Crystal  Space group  Functional  Result
Mg2Hf2(CN2)3N2  R-3m, #166  r²SCAN  minimum VB1–VB2 splitting over states near the VBM 0.76 eV; hole effective mass in the lightest direction 1.82 m_e; magnitude of the exchange splitting of the valence band edge 0.00 eV; separation ΔE between the top valence band and the next lower band at the hole band edge 0.84 eV
Ca2InGa2GeSi2O12F  P2_1/m, #11  r²SCAN  minimum VB1–VB2 splitting over states near the VBM 0.00 eV; hole effective mass in the lightest direction 5.84 m_e; separation ΔE between the top valence band and the next lower band at the hole band edge 0.09 eV